Simulation summary

| compound | symmetry | case | method | remark | result |
|---|---|---|---|---|---|
| Co2ZrSi2 | I4/mmm | +3% biaxial strain in the (100) plane, other dimensions held | MACE-MPA-0 (machine-learned potential) | - | energy relative to the unstrained cell 32.29 meV/atom; mean in-plane stress, positive in tension 11.65 GPa |
| PuNi5 | P6/mmm | +0.5% isotropic strain within the (0001) plane | r2SCAN | doubtful | energy relative to the unstrained cell 0.539 meV/atom; mean in-plane stress, positive in tension 1.478 GPa |
| Zr5NiZn4 | P4/mmm | -0.8% isotropic strain within the (001) plane | PBEsol | - | energy relative to the unstrained cell 0.454 meV/atom; mean in-plane stress, positive in tension -0.676 GPa |
| Ga3In4As4Sb3 | R3m | +1% biaxial strain in the (0001) plane | SOGGA11 | - | energy relative to the unstrained cell 1.884 meV/atom; mean in-plane stress, positive in tension 0.963 GPa |
| Cs2UO4 (caesium uranate) | I4/mmm | +0.75% isotropic strain within the (001) plane | PET-OMat-S+D3(BJ) (machine-learned potential) | - | energy relative to the unstrained cell 1.030 meV/atom; mean in-plane stress, positive in tension 1.046 GPa |
| RuIn3 | P42/mnm | uniaxial strain ε = -0.8% along [100] | PBEsol | - | energy relative to the unstrained cell 0.564 meV/atom; uniaxial stress, positive in tension -0.975 GPa |
| In7AlSb8 | Amm2 | uniaxial strain ε = -1% along [010] | PBEsol | - | energy relative to the unstrained cell 0.463 meV/atom; uniaxial stress, positive in tension -0.449 GPa |
| Fe2Pt3Pd7 | C2/m | applied [010]–[100] shear of +5.4% | EAM (force field) | - | energy relative to the unstrained cell 9.625 meV/atom; shear stress 3.997 GPa |
| rhombohedral vanadium trioxide | - | ε = +3% along [11-20], all other strain components zero | PBEsol | doubtful | energy relative to the unstrained cell 8.773 meV/atom; uniaxial stress, positive in tension 10.17 GPa |
| Hf2ZrTiO8 | P-42m | +1% isotropic strain within the (001) plane | r2SCAN | - | energy relative to the unstrained cell 2.744 meV/atom; mean in-plane stress, positive in tension 4.581 GPa |
| Sc5GeTe4 | I4/m | +3% shear strain between [100] and [001] | PET-MAD-S 1.6 (machine-learned potential) | - | energy relative to the unstrained cell 1.803 meV/atom; shear stress 0.774 GPa |
| Hf3IrPdIn3 | P-6 | +2% equibiaxial strain in (11-20), other strain components zero | PET-OMat-S (machine-learned potential) | - | energy relative to the unstrained cell 11.48 meV/atom; mean in-plane stress, positive in tension 4.262 GPa |
| ZnS (zinc(II) sulfide) | P63mc | uniaxial strain ε = +1.2% along [11-20] | Stillinger-Weber (force field) | - | energy relative to the unstrained cell 0.520 meV/atom; uniaxial stress, positive in tension 0.696 GPa |
| SiGe3N4O2 | P1 | +1.5% isotropic strain within the (001) plane | r2SCAN | doubtful: two programs disagree under PBEsol | energy relative to the unstrained cell 4.086 meV/atom |
| Pt5Sn2 | P4/mmm | ε = +2% along [110], all other strain components zero | PET-OMat-S (machine-learned potential) | - | energy relative to the unstrained cell 5.573 meV/atom; uniaxial stress, positive in tension 4.710 GPa |
| Ni5Cu | P-6m2 | +1.5% equibiaxial strain in (0001), other strain components zero | MEAM (force field) | - | energy relative to the unstrained cell 6.586 meV/atom; mean in-plane stress, positive in tension 6.078 GPa |
| In3Ga4Sb4As3 | R3m | +2.4% isotropic strain within the (0001) plane | SG4 | - | energy relative to the unstrained cell 9.991 meV/atom; mean in-plane stress, positive in tension 2.313 GPa |
| CoPt7 | Fm-3m | -1% isotropic strain within the (001) plane | SevenNet-0 (machine-learned potential) | - | energy relative to the unstrained cell 1.391 meV/atom; mean in-plane stress, positive in tension -1.502 GPa |
| Hf6PtSn | P-3 | +4.5% isotropic strain within the (0001) plane | r2SCAN | doubtful | energy relative to the unstrained cell 51.83 meV/atom |
| Cs2BaPb2Te4 | C2/m | applied [001]–[010] shear of +2.4% | PET-OMat-S (machine-learned potential) | - | energy relative to the unstrained cell 0.396 meV/atom; shear stress 0.112 GPa |
| OsRuRh8 | P2/m | -2% biaxial strain in the (100) plane | HSE06 | - | energy relative to the unstrained cell 23.96 meV/atom; mean in-plane stress, positive in tension -15.00 GPa |
| LuCu2Si | Cmcm | +2% isotropic strain within the (100) plane | PET-OMat-S (machine-learned potential) | - | energy relative to the unstrained cell 5.783 meV/atom; mean in-plane stress, positive in tension 2.914 GPa |
| TiNbN2 | P4/mmm | -0.8% isotropic strain within the (001) plane | mBEEF | doubtful | energy relative to the unstrained cell 3.012 meV/atom |
| Ta3W | Immm | applied [100]–[010] shear of +1.8% | PET-MAD-S 1.6 (machine-learned potential) | - | energy relative to the unstrained cell 0.934 meV/atom; shear stress 0.999 GPa |
| SnSe | P21/m | -3% uniaxial strain along [100], other dimensions held | rVV10 | - | energy relative to the unstrained cell 4.357 meV/atom; uniaxial stress, positive in tension -1.811 GPa |
| Mg2LaTaO6 | R-3 | uniaxial strain ε = +1% along [11-20] | N12 | - | energy relative to the unstrained cell 0.768 meV/atom; uniaxial stress, positive in tension 2.211 GPa |
| Li2Si3O7 | Pbcm | +1.6% uniaxial strain along [100] | PET-OMat-S (machine-learned potential) | - | energy relative to the unstrained cell 0.819 meV/atom; uniaxial stress, positive in tension 1.333 GPa |
| CdZn4Se3Te2 | Cm | +0.8% isotropic strain within the (001) plane | PBEsol | - | energy relative to the unstrained cell 0.795 meV/atom; mean in-plane stress, positive in tension 0.621 GPa |
| In2Al4As5Sb | P3m1 | -0.5% isotropic strain within the (0001) plane | MACE-MPA-0+D3(BJ) (machine-learned potential) | - | energy relative to the unstrained cell 0.547 meV/atom; mean in-plane stress, positive in tension -0.694 GPa |
| Ge7Si | Cm | ε = +2.25% along [100], all other strain components zero | LDA | - | energy relative to the unstrained cell 5.172 meV/atom; uniaxial stress, positive in tension 3.239 GPa |
| CrWN2 | Pmm2 | -1.6% isotropic strain within the (001) plane | MACE-MPA-0 (machine-learned potential) | - | energy relative to the unstrained cell 10.95 meV/atom; mean in-plane stress, positive in tension -12.44 GPa |
| Sr2Cu3O5 | Immm | -1.5% biaxial strain in the (001) plane | r2SCAN | doubtful | energy relative to the unstrained cell 4.319 meV/atom |